r²SCAN+rVV10 predicts that the ligand transfer F* + Sn(acac)2 → acac* + SnF(acac), which hands acac to a top Al atom (originally bonded to 2 O and 2 F) on amorphous Al2O3 with 7.2 F/nm² (1.11 nm² slab cell) (remark: this method missed its lab check on barriers; a higher saddle may lie on the way; one patch of a glass that a learned potential made; the surface is metastable, as it has a lower form) has an activation energy from the adsorbed state of 0.74 eV, a transition state energy with respect to the separated reactants of -1.41 eV, an E_a,rev (from the adsorbed products) of 0.93 eV and an overall barrier height with desorption, max(E_j − E_i) for state j after state i of 1.59 eV.

ωB97M-V//r²SCAN+rVV10 predicts that the reaction SiMe3Cl → SiMe3* + Cl* (SiMe3Cl = chlorotrimethylsilane) on a-HfO2 slab with 6.7 surface OH per nm² (in-plane cell area 1.19 nm²) (remark: r2SCAN+rVV10 missed its lab check on barriers; a lower path may exist; one patch of a glass that a learned potential made) has an activation barrier from the adsorbed state of 0.96 eV and an E_TS relative to the separated reactants of 0.02 eV.

r²SCAN+rVV10 predicts that the reaction SiMe3(NMe2) → SiMe3* + NMe2* (opening one of the surface's Si-O bonds; SiMe3(NMe2) = (dimethylamino)trimethylsilane) on α-cristobalite SiO2(101) surface with 4.9 Si-H groups per nm² (in-plane cell area 1.63 nm²) (remark: this method missed its lab check on barriers) has an activation barrier from the adsorbed state of 1.74 eV and an E_TS relative to the separated reactants of 1.32 eV.

r²SCAN+rVV10 predicts that the reaction BH2* → BH* + H* (decomposition of an adsorbed fragment; the group's H moves to a surface Si atom that is two bonds from its site) at two neighbouring top atoms (Si-BH2 and bare Si) on otherwise H-passivated 4H-SiC(0001) (in-plane supercell area 0.98 nm²) (remark: this method missed its lab check on barriers) has an activation energy of 0.61 eV and a reverse activation barrier E_a(rev) of 0.17 eV.

PBE0-D3(BJ) on r²SCAN+rVV10 geometries gives the reaction Si-O + NH3 → Si-NH2 + H-O of one molecule with one Si-O bond in BPSG with an atomic ratio B:P:Si = 3:2:14 (modeled as Si28B6P4O75) (at the bond site of the lowest-energy saddle point identified) (remark: barely checked against measurements; the glass is a bond-switching model; probably about 0.2 eV too low, to judge by coupled cluster on molecules) an E_a (from the molecule's lowest state next to the bond) of 0.63 eV.

rev-vdW-DF2//r²SCAN+rVV10 gives the reaction N2H4 → NHNH2* + H* (dissociative adsorption) on pristine Ru(0001) surface (in-plane supercell area 1.01 nm²) (remark: r2SCAN+rVV10 missed its lab check on barriers) an activation energy from the adsorbed state of 0.87 eV, an E_TS relative to separated reactants of -0.85 eV and a reverse activation barrier E_a(rev) of 1.60 eV.

rev-vdW-DF2//r²SCAN+rVV10 gives the reaction MoCl5 → MoCl4* + Cl* at a full inhibitor layer of acetic acid (bound by AcOH → C2H3O2* + ½ H2; 6.8 per nm²) on pristine Co(0001) (in-plane cell area 1.47 nm²) (remark: not checked against measurements; from a constrained structure, not a true saddle; the adsorbed precursor is ionized, so this holds only at about one per cell; the inhibitors move aside, over an unknown barrier) an activation barrier from the adsorbed state of 1.84 eV.

r²SCAN+rVV10 gives the etch step *PtCl2 + *Cl → PtCl3(g) (the Pt is an adatom, and takes Cl from the terrace) on Pt(111) with 3.7 Cl per nm² on its terrace (1.07 nm² cell) (remark: not checked against measurements; its electronic state is in doubt) an activation energy of 0.50 eV and an E_a,rev (from the adsorbed products) of 0.58 eV.

RPBE//r²SCAN+rVV10 predicts that the etch step (*O)2(*SiCl)SiCl + HCl(g) → (*O)(*SiCl)SiCl2 + *OH (HCl breaking the Si-O back bond; O inserted in two of its back bonds) on Si(100)(2×1) with two Cl atoms per dimer (one on each Si) (A_cell = 1.18 nm²) (remark: r2SCAN+rVV10 missed its lab check on barriers) has an activation energy from the adsorbed state of 1.93 eV, a TS energy relative to isolated reactants of 1.98 eV, a backward barrier of 1.01 eV and an effective activation energy E_a,eff (greatest rise from any state to any later state) of 1.98 eV.

HSE06-D3(BJ)//r²SCAN+rVV10 predicts that the reaction Al (adatom) + In (top layer) → Al (top layer) + In (adatom) (an adatom's exchange into the top layer) on InP(110) clean surface (in-plane supercell area 1.47 nm²) (remark: not checked against measurements) has an activation energy of 0.83 eV and a reverse barrier from an intermediate of 1.77 eV.

r²SCAN+rVV10 gives the reaction Cl* + SiMe3(NMe2) → NMe2* + SiMe3Cl (SiMe3(NMe2) = (dimethylamino)trimethylsilane) on β-Si3N4(0001) with 6.0 Cl and 6.0 NH per nm² (1.50 nm² cell) (remark: this method missed its lab check on barriers; the saddle covers only part of the step) an activation barrier from the adsorbed state of 3.67 eV and an E_TS relative to the separated reactants of 3.26 eV.

r²SCAN+rVV10 gives the reaction Si2H6(g) + H* → SiH3* + SiH4(g) (exchange with a surface group; the molecule's Si atom gives one of its own H atoms to the leaving group, and takes the surface's) at a surface Ge atom next to Si on H-covered Si(001)-2×1 (2.36 nm² cell) (remark: not checked against measurements; a higher saddle may lie on the way) an activation energy from the adsorbed state of 1.89 eV, an E_TS relative to separated reactants of 1.55 eV, a reverse barrier from an intermediate of 2.17 eV and an overall kinetic barrier for reaction and desorption (largest cumulative climb between any state and a later one) of 1.89 eV.

rev-vdW-DF2//r²SCAN+rVV10 predicts that the reaction Ge-H* + BCl3 → Ge-Cl* + BHCl2 on Ge(100)-(2×1) with two H per dimer, one on each dimer atom (in-plane cell area 1.28 nm²) (remark: r2SCAN+rVV10 missed its lab check on barriers) has an activation barrier from the adsorbed state of 0.36 eV and an E_TS relative to the separated reactants of 0.07 eV.

HSE06-D3(BJ)//r²SCAN+rVV10 gives the reaction SiH4(g) → SiH3* + H* (dissociative adsorption) at the two atoms of one dimer (bare As and bare As) on bare c(4×4)β-reconstructed GaAs(001) surface (for the centre dimer of a block in a cell of 1.28 nm²) (remark: r2SCAN+rVV10 missed its lab check on barriers) an activation energy from the adsorbed state of 1.64 eV, an E_TS relative to separated reactants of 1.26 eV and a ΔE‡_overall, largest rise from any state to a subsequent one of 1.64 eV.

HSE06-D3(BJ)//r²SCAN+rVV10 gives the reaction O-H* + Hf(NMe2)4 → O-Hf(NMe2)3* + HNMe2 (first ligand exchange) on GaN(0001), with OH on three in four of the top Ga atoms and H2O on the rest (in-plane supercell area 1.05 nm²) (remark: r2SCAN+rVV10 missed its lab check on barriers; a barrierless path may exist; a lower path may exist; the polar slab has an unscreened field) an activation energy from the adsorbed state of 0.40 eV and an E_TS relative to separated reactants of -0.69 eV.

HSE06-D3(BJ)//r²SCAN+rVV10 gives the reaction [C2H3O2]* + Hf(NMe2)4 → NMe2* + [C2H3O2]Hf(NMe2)3* (Hf(NMe2)4 = tetrakis(dimethylamido)hafnium) at a full inhibitor layer of acetic acid (bound by AcOH + OH* → C2H3O2* + H2O; 4.1 per nm²), less one molecule per cell, on amorphous MoO3 slab with a surface OH density of 4.1 per nm², modeling the native oxide on molybdenum (in-plane cell area 1.46 nm²) (remark: not checked against measurements; from a constrained structure, not a true saddle; its electronic state is in doubt; one patch of a glass that a learned potential made; the reference layer relaxed to a lower form) an activation barrier from the adsorbed state of 0.50 eV.